{"formula": "CuAg2Ga8", "sg": "Immm, #71", "xc": "r2SCAN meta-GGA", "ħω_p [eV]": 6.62, "rms Fermi velocity ⟨v_F²⟩^(1/2) [×10⁵ m/s]": 10.2, "ρ0λ product [×10⁻¹⁶ Ω m²]": 12.1, "ωp,min [eV]": 4.99, "plasma frequency along the direction where it is highest [eV]": 7.67, "ρλ along the most favorable axis [×10⁻¹⁶ Ω m²]": 9.52}
{"formula": "Ca3Mg2Sb4", "sg": "C2/m", "xc": "r2SCAN+rVV10", "ħω_p [eV]": 1.37, "rms Fermi velocity ⟨v_F²⟩^(1/2) [×10⁵ m/s]": 4.06, "ρ0λ product [×10⁻¹⁶ Ω m²]": 115, "ωp,min [eV]": 0.71, "plasma frequency along the direction where it is highest [eV]": 1.77, "ρλ along the most favorable axis [×10⁻¹⁶ Ω m²]": 74.9}
{"formula": "SrAlSi", "sg": "P6_3/mmc, #194", "xc": "r2SCAN meta-GGA", "ħω_p [eV]": 3.67, "rms Fermi velocity ⟨v_F²⟩^(1/2) [×10⁵ m/s]": 5.63, "ρ0λ product [×10⁻¹⁶ Ω m²]": 21.2, "ωp,min [eV]": 2.63, "plasma frequency along the direction where it is highest [eV]": 4.09, "ρλ along the most favorable axis [×10⁻¹⁶ Ω m²]": 17.1}
{"formula": "In3Ga8Sn3", "sg": "Immm, #71", "xc": "r2SCAN meta-GGA", "ħω_p [eV]": 6.17, "rms Fermi velocity ⟨v_F²⟩^(1/2) [×10⁵ m/s]": 9.13, "ρ0λ product [×10⁻¹⁶ Ω m²]": 12.6, "ωp,min [eV]": 5.52, "plasma frequency along the direction where it is highest [eV]": 6.91, "ρλ along the most favorable axis [×10⁻¹⁶ Ω m²]": 10.5}
{"formula": "Cs4NaHg3F12", "sg": "Im-3m, #229", "xc": "r2SCAN meta-GGA", "ħω_p [eV]": 1.27, "rms Fermi velocity ⟨v_F²⟩^(1/2) [×10⁵ m/s]": 2.07, "ρ0λ product [×10⁻¹⁶ Ω m²]": 67.9, "transport spin polarization Pt [%]": -100}
{"formula": "Ta3Nb3Rh2", "sg": "Pmm2", "xc": "r2SCAN meta-GGA", "ħω_p [eV]": 3.73, "rms Fermi velocity ⟨v_F²⟩^(1/2) [×10⁵ m/s]": 4.50, "ρ0λ product [×10⁻¹⁶ Ω m²]": 16.5, "ωp,min [eV]": 3.70, "plasma frequency along the direction where it is highest [eV]": 3.76, "ρλ along the most favorable axis [×10⁻¹⁶ Ω m²]": 15.7}
{"formula": "PrRh2Ge2", "sg": "I4/mmm, #139", "xc": "r2SCAN meta-GGA", "ħω_p [eV]": 4.03, "rms Fermi velocity ⟨v_F²⟩^(1/2) [×10⁵ m/s]": 4.39, "ρ0λ product [×10⁻¹⁶ Ω m²]": 15.8, "ωp,min [eV]": 3.36, "plasma frequency along the direction where it is highest [eV]": 5.12, "ρλ along the most favorable axis [×10⁻¹⁶ Ω m²]": 11.0}
{"formula": "YSc4Zn5", "sg": "P4/mmm", "xc": "r2SCAN meta-GGA", "ħω_p [eV]": 4.05, "rms Fermi velocity ⟨v_F²⟩^(1/2) [×10⁵ m/s]": 3.98, "ρ0λ product [×10⁻¹⁶ Ω m²]": 12.9, "ωp,min [eV]": 3.27, "plasma frequency along the direction where it is highest [eV]": 4.38, "ρλ along the most favorable axis [×10⁻¹⁶ Ω m²]": 11.3}
{"formula": "Sc4Mg5Ag2", "sg": "P2/m, #10", "xc": "r2SCAN meta-GGA", "ħω_p [eV]": 3.25, "rms Fermi velocity ⟨v_F²⟩^(1/2) [×10⁵ m/s]": 3.35, "ρ0λ product [×10⁻¹⁶ Ω m²]": 16.9, "ωp,min [eV]": 2.69, "plasma frequency along the direction where it is highest [eV]": 3.79, "ρλ along the most favorable axis [×10⁻¹⁶ Ω m²]": 13.5}
{"formula": "Fe5RhPt4", "sg": "Pmmm, #47", "xc": "r2SCAN meta-GGA", "ħω_p [eV]": 3.17, "rms Fermi velocity ⟨v_F²⟩^(1/2) [×10⁵ m/s]": 3.54, "ρ0λ product [×10⁻¹⁶ Ω m²]": 18.6, "ωp,min [eV]": 2.23, "plasma frequency along the direction where it is highest [eV]": 4.30, "ρλ along the most favorable axis [×10⁻¹⁶ Ω m²]": 10.3}
{"formula": "Fe6Co2N", "sg": "I4/mmm, #139", "xc": "r2SCAN meta-GGA", "ħω_p [eV]": 3.10, "rms Fermi velocity ⟨v_F²⟩^(1/2) [×10⁵ m/s]": 3.10, "ρ0λ product [×10⁻¹⁶ Ω m²]": 17.3, "ωp,min [eV]": 2.91, "plasma frequency along the direction where it is highest [eV]": 3.45, "ρλ along the most favorable axis [×10⁻¹⁶ Ω m²]": 13.2}
{"formula": "Sr2Ir2ZnGa", "sg": "Ibam, #72", "xc": "r2SCAN meta-GGA", "ħω_p [eV]": 3.25, "rms Fermi velocity ⟨v_F²⟩^(1/2) [×10⁵ m/s]": 6.85, "ρ0λ product [×10⁻¹⁶ Ω m²]": 34.4, "ωp,min [eV]": 1.42, "plasma frequency along the direction where it is highest [eV]": 3.89, "ρλ along the most favorable axis [×10⁻¹⁶ Ω m²]": 24.9}
{"formula": "RbNi4As3", "sg": "P4/mmm", "xc": "r2SCAN meta-GGA", "ħω_p [eV]": 4.05, "rms Fermi velocity ⟨v_F²⟩^(1/2) [×10⁵ m/s]": 4.42, "ρ0λ product [×10⁻¹⁶ Ω m²]": 13.6, "ωp,min [eV]": 0.71, "plasma frequency along the direction where it is highest [eV]": 4.94, "ρλ along the most favorable axis [×10⁻¹⁶ Ω m²]": 9.14}
{"formula": "SrLa5Te6", "sg": "C2/m", "xc": "r2SCAN+rVV10", "ħω_p [eV]": 3.65, "rms Fermi velocity ⟨v_F²⟩^(1/2) [×10⁵ m/s]": 5.43, "ρ0λ product [×10⁻¹⁶ Ω m²]": 21.1, "ωp,min [eV]": 3.39, "plasma frequency along the direction where it is highest [eV]": 3.93, "ρλ along the most favorable axis [×10⁻¹⁶ Ω m²]": 18.6}
{"formula": "TiAlB4", "sg": "Immm", "xc": "r2SCAN meta-GGA", "ħω_p [eV]": 5.24, "rms Fermi velocity ⟨v_F²⟩^(1/2) [×10⁵ m/s]": 6.61, "ρ0λ product [×10⁻¹⁶ Ω m²]": 12.4, "ωp,min [eV]": 3.81, "plasma frequency along the direction where it is highest [eV]": 5.92, "ρλ along the most favorable axis [×10⁻¹⁶ Ω m²]": 10.2}
{"formula": "Rh3InAl2", "sg": "P4/mmm, #123", "xc": "r2SCAN meta-GGA", "ħω_p [eV]": 5.02, "rms Fermi velocity ⟨v_F²⟩^(1/2) [×10⁵ m/s]": 7.05, "ρ0λ product [×10⁻¹⁶ Ω m²]": 15.3, "ωp,min [eV]": 4.89, "plasma frequency along the direction where it is highest [eV]": 5.28, "ρλ along the most favorable axis [×10⁻¹⁶ Ω m²]": 11.9}
{"formula": "La5CoPb3", "sg": "P63/mcm", "xc": "r2SCAN meta-GGA", "ħω_p [eV]": 1.47, "rms Fermi velocity ⟨v_F²⟩^(1/2) [×10⁵ m/s]": 2.44, "ρ0λ product [×10⁻¹⁶ Ω m²]": 60.3, "ωp,min [eV]": 1.14, "plasma frequency along the direction where it is highest [eV]": 1.98, "ρλ along the most favorable axis [×10⁻¹⁶ Ω m²]": 35.5}
{"formula": "Ag2Zn4Al3", "sg": "P3m1, #156", "xc": "r2SCAN meta-GGA", "ħω_p [eV]": 7.17, "rms Fermi velocity ⟨v_F²⟩^(1/2) [×10⁵ m/s]": 10.4, "ρ0λ product [×10⁻¹⁶ Ω m²]": 10.8, "ωp,min [eV]": 6.93, "plasma frequency along the direction where it is highest [eV]": 7.29, "ρλ along the most favorable axis [×10⁻¹⁶ Ω m²]": 10.1}
{"formula": "CaRh2IrGa4", "sg": "R-3m, #166", "xc": "r2SCAN meta-GGA", "ħω_p [eV]": 3.88, "rms Fermi velocity ⟨v_F²⟩^(1/2) [×10⁵ m/s]": 4.81, "ρ0λ product [×10⁻¹⁶ Ω m²]": 19.1, "ωp,min [eV]": 1.29, "plasma frequency along the direction where it is highest [eV]": 4.66, "ρλ along the most favorable axis [×10⁻¹⁶ Ω m²]": 13.4}
{"formula": "Fe2P-type Pt2Ge", "xc": "r2SCAN meta-GGA", "ħω_p [eV]": 4.26, "rms Fermi velocity ⟨v_F²⟩^(1/2) [×10⁵ m/s]": 7.50, "ρ0λ product [×10⁻¹⁶ Ω m²]": 20.9, "ωp,min [eV]": 3.77, "plasma frequency along the direction where it is highest [eV]": 5.10, "ρλ along the most favorable axis [×10⁻¹⁶ Ω m²]": 14.6}
{"formula": "Y2NiAuGa4", "sg": "Amm2, #38", "xc": "r2SCAN meta-GGA", "ħω_p [eV]": 3.47, "rms Fermi velocity ⟨v_F²⟩^(1/2) [×10⁵ m/s]": 6.00, "ρ0λ product [×10⁻¹⁶ Ω m²]": 26.4, "ωp,min [eV]": 2.75, "plasma frequency along the direction where it is highest [eV]": 3.95, "ρλ along the most favorable axis [×10⁻¹⁶ Ω m²]": 19.7}
{"formula": "MgIr2Ge", "sg": "Fm-3m, #225", "xc": "r2SCAN meta-GGA", "ħω_p [eV]": 2.95, "rms Fermi velocity ⟨v_F²⟩^(1/2) [×10⁵ m/s]": 4.38, "ρ0λ product [×10⁻¹⁶ Ω m²]": 27.1}
{"formula": "FePd4In", "sg": "C2/m, #12", "xc": "r2SCAN meta-GGA", "ħω_p [eV]": 5.36, "rms Fermi velocity ⟨v_F²⟩^(1/2) [×10⁵ m/s]": 5.67, "ρ0λ product [×10⁻¹⁶ Ω m²]": 11.8, "ωp,min [eV]": 4.94, "plasma frequency along the direction where it is highest [eV]": 5.64, "ρλ along the most favorable axis [×10⁻¹⁶ Ω m²]": 9.99}
{"formula": "AgPbBr4", "sg": "P2_1/c, #14", "xc": "r2SCAN+rVV10", "ħω_p [eV]": 1.72, "rms Fermi velocity ⟨v_F²⟩^(1/2) [×10⁵ m/s]": 2.23, "ρ0λ product [×10⁻¹⁶ Ω m²]": 40.1, "ωp,min [eV]": 1.06, "plasma frequency along the direction where it is highest [eV]": 2.10, "ρλ along the most favorable axis [×10⁻¹⁶ Ω m²]": 28.6}